Calculations on Bi_Zn in ordered Mg0.5Zn0.5O (Pmc21, no. 26) (alloy with ordered site occupancies) with DFT-r2SCAN yield a Bader charge of the Bi atom (defect charge +3) of 2.44 e, a Bader charge of the Bi atom (defect charge +2) of 2.06 e and a Bader charge of the Bi atom (defect charge +1) of 1.82 e.
With DFT-r2SCAN, we obtain for Bi_Zn in zincblende zinc sulfide (remark: this charge state isn't settled) a Bader charge of the Bi atom (defect charge +2) of 1.36 e.
With DFT-r2SCAN, we obtain for Bi_La in rhombohedral lanthanum aluminate (R-3c, no. 167) a Bader charge of the Bi atom (defect charge 0) of 1.97 e and a Bader charge of the Bi atom (defect charge -1) of 1.42 e.